DFT results

HfO2 [Pca2_1, #29], Hf monovacancy (V_Hf), total magnetic moment 1 μB for q = -1 and 0 μB for q = -2; HISS; ΔQ (-1/-2) 2.96 amu^½ Å; ΔR_max between charge states -1 and -2 0.23 Å